Calculated properties

Calculations on Ir(acac)(CO)₂_ad → Ir(CH₃C(O)CC(CH₃)O)(CO)₂_ad + H_ad on iridium (211) bearing 2.2 preadsorbed Si per nm² (1.82 nm² cell, acac: acetylacetonate) with harmonic transition-state theory on r²SCAN+rVV10//rev-vdW-DF2 (remark: the same calculation in rev-vdW-DF2 missed its lab check on clean surfaces' barriers; may be too fast, as any rise to the separated fragments isn't counted) yield a lg(k_fwd/s⁻¹) at 200 °C of 8.6, a lg(k_fwd/s⁻¹) at 300 °C of 9.8, a lg(k_fwd/s⁻¹) at 400 °C of 10.6 and a log10 of the reactive sticking coefficient at 300 °C of 0.0.
Calculations on the Ru(dmbd)(CO)₃* → Ru(CH₃C(CH)C(CH₂)CH₃)(CO)₃* + H* step on a ruthenium(0001) surface precovered with 7.5 CO per nm² (1.59 nm² cell, dmbd: 2,3-dimethylbutadiene) with harmonic transition-state theory on optB88-vdW//rev-vdW-DF2 (remark: the same calculation in rev-vdW-DF2 missed its lab check on clean surfaces' barriers; the barrier may be too high, as the path starts above the reactants' lowest state; only an estimate, as no saddle converged; may be too fast, as any rise to the separated fragments isn't counted) yield a lg(k_fwd/s⁻¹) at 200 °C of 3.2, a lg(k_fwd/s⁻¹) at 300 °C of 5.0, a lg(k_fwd/s⁻¹) at 400 °C of 6.3 and a log10 of the reactive sticking probability at 300 °C, assuming no blocking by the layer of 0.0.
Calculations on the reaction cyclo[C(CHCH)CH(O)CHCHCH]* → cyclo[C(CHC)CH(O)CHCHCH]* + H* on Rh(100) with harmonic transition-state theory on RPBE//rev-vdW-DF2 yield a lg(k_fwd/s⁻¹) at 200 °C of 7.3, a lg(k_fwd/s⁻¹) at 300 °C of 8.3, a lg(k_fwd/s⁻¹) at 400 °C of 9.1 and a log10(k_rev/s⁻¹) at 300 °C, per site at unit coverages of 7.3.
With harmonic transition-state theory on optB88-vdW//rev-vdW-DF2, we obtain for the reaction Mo(acac)3* → Mo(acac)2* + acac* on Mo(110) precovered with 3.4 C2H5 per nm² (1.75 nm² cell, acac: acetylacetonate) (remark: the same calculation in rev-vdW-DF2 missed its lab check on clean surfaces' barriers; may be too fast, as any rise to the separated fragments isn't counted) a lg(k_fwd/s⁻¹) at 200 °C of 12.7, a lg(k_fwd/s⁻¹) at 300 °C of 13.1, a lg(k_fwd/s⁻¹) at 400 °C of 13.1 and a log10 of the reactive sticking probability at 300 °C, assuming no blocking by the layer of 0.0.
With harmonic transition-state theory on RPBE//rev-vdW-DF2, we obtain for the reaction Co(iPr-amd)2* → Co(CH3CH(CH3)NC(CH2)NCH(CH3)CH3)(iPr-amd)* + H* on Si-terminated CoSi2(111) precovered with 6.1 H per nm² (1.49 nm² cell, iPr-amd: N,N'-diisopropylacetamidinate) (remark: may be too fast, as any rise to the separated fragments isn't counted; may be bound too weakly, as this method favours another spin; the reactant is unbound in this method, so this means little) a lg(k_fwd/s⁻¹) at 200 °C of 3.9, a lg(k_fwd/s⁻¹) at 300 °C of 5.4 and a lg(k_fwd/s⁻¹) at 400 °C of 6.5.